Calculated properties

[r²SCAN] RuSi [Pm3̄m], under a constant hydrostatic pressure of 4 GPa, in shear on (110) along [001], other stresses relaxed, stress and strain counted from the hydrostatic state (remark: past the first instability in r2SCAN): Ru-Si bond length (most elongated bond of this type) under a shear strain of 35% = 3.150 Å